Calculations on Eu2CoRu3Si4 (C222) with r²SCAN yield a formation energy of -0.77 eV per atom.
With GGA-PBEsol, we obtain for a vanadium atom occupying a Si lattice site (site 1 of 3) in Fe11Si5 (No. 221) (10% V) a unit-cell parameter a of 5.515 angstrom, a ⟨d_NN⟩ (dopant site, 8-fold coordination) of 2.392 angstrom and a change in average atomic volume of 0.717 %.
With HSE, we obtain for the neutral Sb vacancy (site 1 of 2) in Y4Sb3S (No. 65) (32-atom cell, from the pure elements) (remark: doubtful: it includes the strain energy of another functional's geometry) a ΔE_f of 3.64 eV.
Calculations on a neutral Zn-on-Cd antisite (site 1 of 6) in Cd6ZnS2Se5 (R3m) (42-atom cell, from the pure elements) with GGA-PBEsol yield a ΔE_f of -0.20 eV.
Calculations on a neutral H vacancy (2-fold site) in K2AlH5 (P4/mmm) (32-atom cell) with HSE yield an average outward displacement of the defect's nearest neighbors of -0.041 angstrom and a largest atomic shift in the host crystal of 0.055 angstrom.
Calculations on the (001) face of Na4SnSe4 (No. 114) (10.9 Å film) with vdW-DF3-opt1 (remark: doubtful: it includes the strain energy of another functional's geometry) yield an E_surf of 0.43 J m⁻².
Calculations on N substituting for S (site 2 of 6) in Mo3SnS6Se2 (P3m1) (1 in 18) with HSE yield an electronic density of states near the Fermi level (within about 0.4 eV) of 0.065 states/eV per atom.
Calculations on a Sb atom occupying a Te lattice site in WMoSe3Te (No. 164) (1 in 8) with r2SCAN+rVV10 (remark: doubtful: the moment doesn't fit the electron count, so bands are partly filled on this k-mesh) yield a M_tot per cell of 0.854 μ_B and a largest atomic spin magnetic moment of 0.093 μ_B.
With HSEsol, we obtain for InSbSSe2 (No. 156) an electron effective mass of 0.16 m0.
Calculations on Pb4SSe2Te (R3m) with LDA yield a calculated largest gap near E_F of 0.375 eV and a calculated energy gap between occupied and unoccupied states of 0.375 eV.
Calculations on the (100) face of LaCuNiGe2 (No. 129) (6.3 Å film) with r²SCAN yield a work function Φ of 3.85 eV.
With r²SCAN, we obtain for the (11-20) face of Sc4IrCu2In (No. 166) (11.6 Å film) a mean nearest-neighbour (NN) spacing of 2.718 angstrom, an extent of the slab's atomic coordinates along the surface normal of 9.884 angstrom and a shortest interatomic contact of 2.575 angstrom.
With PET-OMat-S (machine-learned potential), we obtain for Cs2TeCl4I2 (No. 139) an atomic volume of 40.5 Å³ per atom.
With LDA, we obtain for the (100) face of CaPd2Sn (No. 59) (11.4 Å film) a work function Φ of 3.89 eV.
Calculations on the neutral B vacancy in YB (No. 166) (28-atom cell) with SG4 yield an electronic density of states near the Fermi level (within about 0.4 eV) of 0.747 states/eV per atom.
Calculations on an In atom occupying an Ir lattice site in IrCo3Ag3Cu (No. 115) (1 in 4) with SevenNet-0 (machine-learned potential) yield a substitution energy E_sub of -1.31 eV.
Calculations on SbAsTe3 (No. 12) with rVV10 yield an atomic volume of 32.7 Å³ per atom.
Calculations on In6AlP3As4 (Cm) with HSE12s yield an electronic density of states near the Fermi level (within about 0.4 eV) of 0.357 states/eV per atom.
Calculations on substitutional Cu in hcp silver (1 in 36) with AM05 (remark: doubtful: it includes the strain energy of another functional's geometry) yield a substitution energy E_sub of 0.37 eV.
With r²SCAN, we obtain for a neutral O vacancy (2-fold site) in ZnTiO3 (P-1) (30-atom cell, from the pure elements) (remark: doubtful: a label or description may not fit the structure that was computed) a ΔE_f of 4.76 eV.
Calculations on a neutral H interstitial in ordered BaIn3.5Al0.5 (No. 115) (40-atom cell) with r2SCAN+D3(BJ) yield an electronic density of states near the Fermi level (within about 0.4 eV) of 0.249 states/eV per atom.
Calculations on the (100) surface of MgPb4Se5 (C2/m) (6.1 Å film) with GGA-PBEsol yield an IP of 4.56 eV.
With GGA-PBEsol, we obtain for an In atom occupying a Sn lattice site (site 1 of 4) in Sn4GeS4Se (No. 8) (1 in 12) a unit-cell parameter a of 6.966 angstrom, a length of lattice vector b of 4.058 angstrom, a lattice constant c of 16.56 angstrom, a ⟨d_NN⟩ (dopant site, 6-fold coordination) of 2.896 angstrom and a change in average atomic volume of -0.846 %.
With HSE, we obtain for a Sn atom occupying an In lattice site (next to 2 As and 2 P) in InGa3P2As2 (No. 25) (1 in 4) (remark: doubtful: it includes the strain energy of another functional's geometry) a substitution energy E_sub of 1.67 eV.